DFT results

formula  space group  case  functional  remark  result
Fe8Si (101)  I4/mmm, #139  12.5 Å film  HISS  -  magnetic moment per atom 2.54 μB/atom
Sc4Ru3Si  P4/mmm, #123  -  DFT-r2SCAN  -  DOS near EF (about ±0.2 eV) 0.483 states/eV per atom
Ti2AgAl3  R-3m, #166  silicon substitutional on aluminum (Si_Al), 1 in 12  SevenNet-l3i5 (machine-learned potential)  -  energy of substitution -0.09 eV
Pb4S3Se  Pmmn  -  DFT-HSE06  -  calculated energy gap 0.85 eV
MgI2  P3m1, #156  sheet, 2 layers  GW (G0W0@r2SCAN)  -  calculated minimum direct band gap 6.447 eV
CaCoGa4  Pmma  neutral Co vacancy, 24-atom cell  DFT-r2SCAN  -  DOS near EF (about ±0.4 eV) 0.297 states/eV per atom
Ta2C  P-31m  (10-10) surface, 10.9 Å film  DFT-HSE06  -  DOS near EF (about ±0.2 eV) 0.345 states/eV per atom
Pb2Sn2Se3Te  Amm2, #38  -  DFT-r2SCAN  -  average electron effective mass 0.23 m0
HfZrTi2Se8  -  Br substituting for Se (next to 2 Ti and 1 Zr) in a sheet, 1 in 32  DFT-r2SCAN  -  lattice parameter along the a axis 7.380 Å; unit-cell parameter b 12.78 Å; distance between the outermost atomic planes 3.145 Å; ⟨d⟩ from the doped site to its 3 NNs 2.820 Å; per-atom area change ΔA/A0 0.161 %
HfFeCo4  F-43m, #216  gold substitutional on cobalt (Au_Co), 1 in 16  HSE03  doubtful: the cells may be in different spin or electronic states, so their differences needn't come from the stated change  DOS near EF (about ±0.4 eV) 0.427 states/eV per atom; DOS spin polarization near EF -18.27 %; total spin moment ms of the cell 38.02 μB
Ti5Ge2Bi  Fmmm, #69  -  r2SCAN+SOC  -  DOS near EF (about ±0.4 eV) 0.967 states/eV per atom
YScCu2O2Se2  P4mm, #99  neutral copper-on-selenium antisite (Cu_Se) (site 2 of 2), 32-atom cell, from the pure elements  DFT-PBEsol  -  energy of formation 3.34 eV